formula & system & functional & result \\
\hline
saddle point on the gas-phase ligand-exchange path from IrCl3 + SiH3N(CH3)2 to Ir(N(CH3)2)Cl2 + SiH3Cl & on the S = 1 surface & ωB97X-D3(BJ) & distance between the Ir and Cl atoms of the bond being broken 2.43 Å; Mayer bond order for the Ir-Cl bond being cleaved 0.41; distance between the Si and N atoms of the bond being broken 2.41 Å; Mayer bond order for the Si-N bond being cleaved 0.28; incipient Ir–N bond distance 1.95 Å; forming-bond Ir-N Mayer BO 0.83 \\
IrCl3···(CH3)3CNH2 reactant complex on the gas-phase protonolysis pathway to Ir((CH3)3CNH)Cl2 + HCl & multiplicity = 3 & ωB97X-D3(BJ) & Ir-Cl bond length (bond that breaks during the reaction) 2.26 Å; Ir-Cl Mayer bond order (bond broken by the reaction) 0.93; H-N bond length (bond that breaks during the reaction) 1.02 Å; H-N Mayer bond order (bond broken by the reaction) 0.94; d(Ir–N) for the bond formed by the reaction 2.09 Å; MBO(Ir–N) for the bond formed during the reaction 0.55 \\